Simulation summary

| compound | symmetry | case | method | remark | result |
|---|---|---|---|---|---|
| orthorhombic ZrNb2 | Cmcm, no. 63 | - | PET-MAD-S 1.6 (machine-learned potential) | - | Voigt–Reuss–Hill shear modulus 19.06 GPa; VRH Young's modulus 53.90 GPa; polycrystalline Poisson's ratio ν (Hill average) 0.414; longitudinal acoustic velocity (polycrystalline average) 4.104 km/s; transverse wave speed cT in a polycrystalline solid 1.572 km/s; θD from elastic constants 195.9 K |
| cubic Mo6AlSi | Pm-3, no. 200 | - | HSE03 | - | volume per atom 15 Å³ per atom |
| La2GaTe | Cmcm | - | DFT-r2SCAN | - | ρ_calc 6.244 g cm⁻³; mean distance to the closest neighbouring atom 3.121 angstrom; a 4.658 angstrom; length of lattice vector b 24.48 angstrom; cell length c 4.431 angstrom; mean Ga-site bond distance (CN = 9) 3.190 angstrom |
| tetragonal BaCaGa | I4mm, no. 107 | - | DFT-PBEsol | - | bulk elastic modulus 22 GPa |
| tetragonal HfTiCu | P4/nmm, no. 129 | - | DFT-r2SCAN | - | E_form -0.1 eV per atom |
| Sc2InAl2N5 | C2/m | - | DFT-r2SCAN | - | mh* (harmonic average over directions) 0.609 m_0 |
| cubic Ba2LuFeO6 | Fm-3m, no. 225 | - | DFT-r2SCAN | not the ground state | electron effective mass 0.96 m_0 |
| tetragonal Ti5WSb2 | P-4m2, no. 115 | - | DFT-r2SCAN | - | calculated electronic band gap 0.0 eV |
| orthorhombic Ca2Pd2Si | Immm, no. 71 | - | DFT-PBEsol | - | E_form -0.8 eV per atom |
| cubic Na2SrCdCl6 | Fm-3m, no. 225 | - | DFT-r2SCAN | - | calculated electronic band gap 4.4 eV |
| tetragonal Cd2HfZn3 | P4/mmm, no. 123 | in the Mg2HfZn3 lattice | DFT-PBEsol | - | electronic DOS in a window of about ±0.2 eV centered on the Fermi energy 0.304 states/eV per atom |
| trigonal Mo3Se2Te4 | P3m1, no. 156 | - | M05-2X | - | calculated electronic band gap 2.5 eV |
| MoN2 | P-6m2 | -1% biaxial strain in the (0001) plane | OFR2 | - | volume per atom 9 Å³ per atom |
| In3Ga2AsSb4 | R3m | - | DFT-r2SCAN | - | ρ_calc 5.548 g cm⁻³; mean distance to the closest neighbouring atom 2.668 angstrom; a 4.454 angstrom; cell length c 54.66 angstrom; mean Ga-site bond distance (CN = 4) 2.668 angstrom |
| rhombohedral Cd5S3Se2 | R-3m, no. 166 | - | DFT-PBEsol | - | wavenumber of the lowest-lying optical phonon at the Brillouin zone centre (negative if imaginary) 24.23 1/cm |
| monoclinic CuNbO3 | C2/m, no. 12 | (001) in-plane biaxial strain of +2% | MACE-MPA-0+D3(BJ) (machine-learned potential) | - | wavenumber of the lowest-lying optical phonon at the Brillouin zone centre (negative if imaginary) 31.79 1/cm |